First-principles data

With r²SCAN, we obtain for Cd5Ir2Ba (Immm, #71) (lattice parameters set to BaIr2In5 values) a density of states within about 0.2 eV of the Fermi level of 0.410 states/eV per atom.